First-principles data

When chalcopyrite zinc tin diphosphide (space group I-42d) is calculated with WC, the directional harmonic mean hole mass ⟨1/mh*⟩⁻¹ is 0.141 m_e.
When rhombohedral Ga5P4As (space group R3m) is calculated with PBE, the directional harmonic mean hole mass ⟨1/mh*⟩⁻¹ is 0.178 m_e.
When rhombohedral In3ScO6 (space group R3) is calculated with PBEsol (remark: doubtful), the directional harmonic mean hole mass ⟨1/mh*⟩⁻¹ is 1.950 m_e.
We ran PBE on rhombohedral ScIn2GaO6 (space group R3) (+2% [1-100] uniaxial strain, lateral dimensions fixed) (remark: doubtful) and found that its directional harmonic mean hole mass ⟨1/mh*⟩⁻¹ is 1.993 m_e.
When orthorhombic Ba3In2O3S3 (space group Imm2) is calculated with PBEsol, the directional harmonic mean hole mass ⟨1/mh*⟩⁻¹ is 1.183 m_e.
When wurtzite gallium monophosphide (+1.5% (0001) biaxial strain) is calculated with LDA, the directional harmonic mean hole mass ⟨1/mh*⟩⁻¹ is 0.252 m_e, the elastic strain energy is 5.610 meV/atom and the average in-plane normal stress (+ tensile, − compressive) is 2.994 GPa. When unstrained GaP (zincblende, F-43m) is measured, the hole mass is 0.5 m_e (300 K).
We ran LDA on SnGe2Si3N8 (space group Pm) (at 15 GPa) (remark: doubtful) and found that its directional harmonic mean hole mass ⟨1/mh*⟩⁻¹ is 1.729 m_e.
We ran r2SCAN+D3(BJ) on triclinic Zr3Se2S4 (space group P-1) (-0.5% (001) biaxial strain) and found that its directional harmonic mean hole mass ⟨1/mh*⟩⁻¹ is 0.726 m_e, its elastic strain energy is 0.640 meV/atom and its average in-plane normal stress (+ tensile, − compressive) is -0.796 GPa.
When orthorhombic BaMgTe2O7 (space group Ama2) (+3% [100] uniaxial strain, lateral dimensions fixed) is calculated with r2SCAN (remark: doubtful), the directional harmonic mean hole mass ⟨1/mh*⟩⁻¹ is 2.114 m_e.
When monoclinic AlB4N3As2 (space group Cm) is calculated with GFN1-xTB (tight binding) (remark: doubtful: it relaxed to a cell whose proportions differ from the given one's by over 8%), the directional harmonic mean hole mass ⟨1/mh*⟩⁻¹ is 0.731 m_e.
We ran PBE on hexagonal YSeH (space group P-6m2) (+1.5% (0001) biaxial strain) and found that its directional harmonic mean hole mass ⟨1/mh*⟩⁻¹ is 0.210 m_e, its elastic strain energy is 4.496 meV/atom and its average in-plane normal stress (+ tensile, − compressive) is 2.866 GPa.
We ran mBJ on α-cadmium indium selenide (+0.5% (001) biaxial strain) (remark: doubtful) and found that its directional harmonic mean hole mass ⟨1/mh*⟩⁻¹ is 0.569 m_e.
We ran PBEsol on w-boron nitride (+1.5% strain applied along the [0001] axis) and found that its directional harmonic mean hole mass ⟨1/mh*⟩⁻¹ is 0.686 m_e.
When 6H-carborundum (space group P63mc) is calculated with PBE, the directional harmonic mean hole mass ⟨1/mh*⟩⁻¹ is 0.620 m_e. Experiment gives it a hole mass of 1 m_e (6H, single overall value).
We ran PBEsol on rhombohedral BiAlO3 (space group R3m) and found that its directional harmonic mean hole mass ⟨1/mh*⟩⁻¹ is 1.367 m_e.
We ran revPBE+D3(BJ) on a 2D sheet of In3GaSe3S (+2.4% in-plane biaxial strain) and found that its directional harmonic mean hole mass ⟨1/mh*⟩⁻¹ is 2.621 m_e.